Computed values

With HSE06 on r²SCAN geometries, we obtain for the recoil ejection of SiCl from the surface of initially clean Si(100)-p(2×2) (asymmetric dimers) with 3.4 HCl/nm² added (center-of-mass impulse on SiCl along the outward normal, with its Si atom 1.95 Å below the highest atom and 3 Si-Si bonds to the substrate, cell area 1.18 nm², T = 0 K) (remark: the same calculation in r2SCAN missed its lab check on differences between elements' cohesive energies) a frozen-geometry removal energy E_rem of neutral SiCl of 6.34 eV.